First-principles data

Task: estimate the r2SCAN+rVV10 result for KB2F7 (space group P1).
Answer: density 2.49 g/cm^3, energy above the convex hull of competing phases 10 meV per atom and cohesive energy (E_coh) 5.14 eV/atom

Task: estimate the r2SCAN result for Ba₂CaIr₄ (space group Immm, #71).
Answer: density 9.41 g/cm^3, cohesive energy (E_coh) 5.17 eV/atom and DOS at EF 0.66 per eV per atom